{"compound": "monoclinic VFe2O5", "space_group": "#15", "method": "hybrid DFT (HSE06)", "average altermagnetic spin splitting (HSE06) [eV]": 0.239}